Simulation summary

K2MgGeS4 (I-42m)
functional: PBEsol
lowest optical phonon at the zone centre (negative if imaginary): 92.62 cm⁻¹
mean electronic relative permittivity: 4.539
long-wavelength refractive index (mean over directions): 2.131
birefringence (extraordinary less ordinary index): 0.131